First-principles data

Compound  Case  Theory  Remark  Nuclear quadrupole coupling constant C_Q of ⁷¹Ga [MHz]
reduced-density amorphous InGaZnO4 (ρ = 5.53 g cm⁻³)  Ga atom (bonded to 4 O; 2.96 Å from the defect) at an O vacancy holding one H (charge +1; as H on metal; the missing O was bonded to 2 In and 1 Ga; nearest metals Ga at 2.0 Å, In at 2.1 Å, In at 2.7 Å, Ga at 3.0 Å and Zn at 3.3 Å)  HSE06 on r2SCAN geometries  such values missed their lab check; a learned potential made the glass  -14.9